[MACE-MPA-0 (machine-learned potential)] rutile stannic oxide, Pnnm starting model: E − E_rutile = 0.000 meV/atom